Task: estimate the r²SCAN result for tetragonal In2P3N7 [#113].
Answer: mean atomic volume 10.8 Å³/atom

Q: What does HSE06 give for triclinic Hg2TaNbO6 [#1]?
A: The mean atomic volume is 18.1 Å³/atom.